Crystal  System  Method  Remark  Free energy of the sixth transition state (Si-O bond breaking) relative to the isolated reactants at 25 °C [kJ/mol]
Si–O bond cleavage in SiF3-OSi(OH)3 (a cluster model of SiO2) by OH⁻ in aqueous solution  6 extra explicit H2O, [etchant] = 1 M, associative pathway  LC-ωPBE-D3(BJ)/SMD//B3LYP-D4  this method missed its lab check; no saddle was found, so a constrained structure stands in for it; in ωB97M-V/SMD it lies below a neighboring minimum, so is no barrier from that side  -47.5